Calculations on the Al₄Si₃O₁₂(101) surface (space group I4̄2d) with r²SCAN yield a specific surface energy of 1.81 J/m^2.
With r²SCAN, we obtain for the Cs₅SiBiAs₂(100) surface (space group P2₁/m) a specific surface energy of 0.10 J/m^2.
With r²SCAN+rVV10, we obtain for the (11-2) surface of CsGeH3 (space group P21/m) a specific surface energy of 0.22 J/m^2.
Calculations on the (411) surface of CsRu(CN)3 (space group I-43m) with r²SCAN+rVV10 (remark: may be polar) yield a specific surface energy of 0.90 J/m^2.
Calculations on the (101) surface of Pt2B (space group Pnnm) with r²SCAN yield a specific surface energy of 1.66 J/m^2.
Calculations on the BaOs₄B₄(110) surface (space group P4₂/n) with r²SCAN yield a specific surface energy of 1.48 J/m^2.
With r²SCAN, we obtain for the Hf₃TaNi₂(210) surface (space group Fd3̄m) (non-spin-polarized) a specific surface energy of 2.38 J/m^2.
With r²SCAN, we obtain for the Cs₆MgTl₆Sn₆(123̄2) surface (space group R3̄) (remark: may be polar) a specific surface energy of 0.24 J/m^2.
With r²SCAN+rVV10, we obtain for the 2H-CrS₂(0001) surface a specific surface energy of 0.19 J/m^2.
Calculations on the Pb₄TiSn₂TeO₁₃(110) surface (space group P2₁) with r²SCAN (remark: may be polar) yield a specific surface energy of 0.97 J/m^2.
Calculations on the (100) surface of PdAl2O4 (space group I-42d) with r²SCAN yield a specific surface energy of 1.48 J/m^2.
With r²SCAN, we obtain for the KBO₂(0001) surface (space group R3̄c) a specific surface energy of 0.33 J/m^2.
With r²SCAN+U, we obtain for the ZnNiMnF₆(110) surface (space group P4₂nm) a specific surface energy of 0.62 J/m^2.
With r²SCAN, we obtain for the (123) surface of Sn4Sb (space group I41/a) a specific surface energy of 0.36 J/m^2.
With r²SCAN, we obtain for the MgAl₂S₄(101) surface (space group I4̄) (remark: may be polar) a specific surface energy of 0.69 J/m^2.
With r²SCAN, we obtain for the PbSc₂Te₄(102) surface (space group Pnma) a specific surface energy of 0.42 J/m^2.
With r²SCAN, we obtain for the HgGaAlGeAs₄(105) surface (space group I4̄) (remark: may be polar) a specific surface energy of 0.73 J/m^2.
With r²SCAN, we obtain for the In₄Se₅(101) surface (space group I4/m) a specific surface energy of 0.29 J/m^2.
With r²SCAN+rVV10, we obtain for the YAlH₆(112̄0) surface (space group R3̄m) a specific surface energy of 0.52 J/m^2.
Calculations on the Mg₅Sc₂O₈(114) surface (space group I4/mmm) with r²SCAN (remark: may be polar) yield a specific surface energy of 1.69 J/m^2.
With r²SCAN+rVV10, we obtain for the BiMgZnAlTe₂(101̄2) surface (space group P3m1) a specific surface energy of 0.60 J/m^2.
Calculations on the (0001) surface of HgNiMn2O6 (space group R3) with r²SCAN+U yield a specific surface energy of 0.64 J/m^2.
With r²SCAN, we obtain for the NaMg₂AlSe₄(010) surface (space group Pmn2₁) a specific surface energy of 0.45 J/m^2.
Calculations on the Zr₂O(120) surface (space group Pnnm) with r²SCAN yield a specific surface energy of 1.77 J/m^2.